{"compound": "PtPd9Zn2", "space_group": "No. 123", "system": "neutral platinum-on-zinc antisite, simulation box of 48 atoms", "method": "DFT-r2SCAN", "DOS near EF (about ±0.4 eV) [states/eV per atom]": 1.108}
{"compound": "CuAuSn", "space_group": "No. 216", "system": "neutral tin-on-gold antisite, simulation box of 24 atoms", "method": "r2SCAN+rVV10", "DOS near EF (about ±0.4 eV) [states/eV per atom]": 0.350}